Computed values

According to DFT (PBEsol), rhombohedral GeZrO<sub>3</sub> in R3m has a static dielectric constant of 16.6.